Computed values

surface reaction Si2H6* → SiH3SiH2* + H* on the silicon-terminated (111) face of C54-phase TiSi2 at an initial C6H6 coverage of 1.7 per nm², A = 1.82 nm² | optB88-vdW//rev-vdW-DF2 (remark: not checked against measurements; an adsorbed state may be short-lived; it may split as it lands) | ΔE_rxn (species adsorbed separately): -0.28 eV
amorphous HfO2 surface with an OH density of 6.7 nm⁻², reaction O-H* + O-HfCl3* → (O)2HfCl2* + HCl (later ligand exchange; following O-H* + HfCl4 → O-HfCl3* + HCl; the grafted Hf is bonded to one O and one OH of the surface), surface supercell of 1.19 nm² | HSE06-D3(BJ)//r2SCAN+rVV10 (remark: not checked against measurements; may be largely strain; one patch of a glass that a learned potential made) | reaction energy including product desorption: 1.20 eV | E_rxn, adsorbed final state, no desorption: 0.72 eV | energy of desorption of the gaseous product: 0.48 eV